First-principles data

optB88-vdW predicts that substitutional Co on the Ni site (Co_Ni) (site 2 of 5) in MnFe₃Ni₁₂ in P4/mmm (x_Co = 4.17%) has a density of states within about 0.4 eV of the Fermi level of 0.931 states/eV per atom, a spin polarisation near the Fermi level of -37.09 %, a net spin moment of the cell of 38.04 μB and a largest spin moment on one atom of 3.090 μB.
DFT-PBE gives MnPd₂Li in Fm-3m a density of states within about 0.4 eV of the Fermi level of 0.321 states/eV per atom, a spin polarisation near the Fermi level of -11.75 % and a largest spin moment on one atom of 3.835 μB.
DFT-PBEsol predicts that TiNbAl6 in Cmmm has a density of states within about 0.4 eV of the Fermi level of 0.335 states/eV per atom.
DFT (LDA) gives pyrite-type copper diselenide a density of states within about 0.4 eV of the Fermi level of 0.557 states/eV per atom.
DFT-PBE predicts that the neutral B vacancy (V_B) (next to 2 C) in B₁₃C₂ in R-3m (supercell of 30 atoms) has a density of states within about 0.4 eV of the Fermi level of 0.138 states/eV per atom.
DFT-PBE gives the neutral Zr vacancy (V_Zr) in HfZr in P-6m2 (supercell of 36 atoms) a density of states within about 0.4 eV of the Fermi level of 0.940 states/eV per atom.
DFT-PBEsol gives the neutral Au self-interstitial (Auᵢ) in AuAg in P-6m2 (supercell of 36 atoms) (remark: doubtful) a density of states within about 0.4 eV of the Fermi level of 0.279 states/eV per atom.
revPBE+U gives Ti₂TaWN₄ in P3m1 a density of states within about 0.4 eV of the Fermi level of 0.399 states/eV per atom.
GFN1-xTB (tight binding) gives the neutral Ge vacancy (V_Ge) (site 4 of 4) in SnSi₃Ge₄ in P3m1 (supercell of 32 atoms) a density of states within about 0.4 eV of the Fermi level of 0.228 states/eV per atom.
DFT (LDA) gives monoclinic molybdenum ditelluride a density of states within about 0.4 eV of the Fermi level of 0.373 states/eV per atom.
PBE+D3(BJ) gives SrZn13 in Fm-3c a density of states within about 0.4 eV of the Fermi level of 0.155 states/eV per atom.
GFN1-xTB (tight binding) gives SnSi₄Ge₄C in Cm a density of states within about 0.4 eV of the Fermi level of 0.091 states/eV per atom and an energy of mixing from SnSi4Ge5 and SnSi4C5 in the Cm structure of 56.64 meV/atom.
GFN1-xTB (tight binding) predicts that substitutional As on the Si site (As_Si) (site 4 of 9) in GeSi₉C₄ in Cm (substituted fraction x = 1/18) has a density of states within about 0.4 eV of the Fermi level of 0.190 states/eV per atom.
DFT-PBE predicts that Si₅C₃Sn₂ in Cm has a density of states within about 0.4 eV of the Fermi level of 0.257 states/eV per atom.
DFT-PBEsol predicts that substitutional Al on the Ni site (Al_Ni) (next to 3 As and 3 Se) in Ni₄As₃Se₅ in R3 (substituted fraction x = 1/8) has a density of states within about 0.4 eV of the Fermi level of 0.484 states/eV per atom.
DFT-PBEsol gives Hf₂Ge in I4/mcm a density of states within about 0.4 eV of the Fermi level of 0.428 states/eV per atom.
PBE+SOC gives A15 trivanadium silicide (remark: doubtful) a density of states within about 0.4 eV of the Fermi level of 1.173 states/eV per atom.
WC predicts that substitutional Cu on the Ru site (Cu_Ru) in RuCoAl₂ in Fm-3m (substituted fraction x = 1/8) has a density of states within about 0.4 eV of the Fermi level of 0.420 states/eV per atom.
DFT-r2SCAN predicts that substitutional Ni on the Co site (Ni_Co) (next to 2 Co, 2 Pt and 6 Si) in Co₂PtPdSi₄ in Pm (substituted fraction x = 1/8) has a density of states within about 0.4 eV of the Fermi level of 0.238 states/eV per atom.
DFT-r2SCAN predicts that substitutional As on the Sn site (As_Sn) (next to 4 Sn) in SiSn in R3m (substituted fraction x = 1/16) has a density of states within about 0.4 eV of the Fermi level of 0.141 states/eV per atom.
DFT-PBE gives P substituting for Si in TaSiC2 in R3m (1 in 7) a density of states within about 0.4 eV of the Fermi level of 0.377 states/eV per atom.
In experiments on CoS2 (Pa-3), the ordered moment is 0.9 μB (pyrite type, for Co, neutron diffraction and NMR). DFT-PBE gives pyrite cobalt disulfide a density of states within about 0.4 eV of the Fermi level of 0.532 states/eV per atom, a spin polarisation near the Fermi level of 35.27 % and a largest spin moment on one atom of 0.759 μB.
DFT-PBEsol gives ThMnSe3 in Cmcm (remark: not the ground state) a density of states within about 0.4 eV of the Fermi level of 0.246 states/eV per atom, a spin polarisation near the Fermi level of 31.86 % and a largest spin moment on one atom of 4.013 μB.
DFT (LDA) gives substitutional Sb on the W site (Sb_W) in TaWS₄ in P-6m2 (substituted fraction x = 1/4) (remark: doubtful) a density of states within about 0.4 eV of the Fermi level of 0.451 states/eV per atom.